DFT results

When the insertion of Al(CH3) into H3Si-NH2 is calculated with CCSD(T) (Psi4, basis: cc-pV(T+d)Z), the reaction energy ΔE is -160.77 kJ mol⁻¹.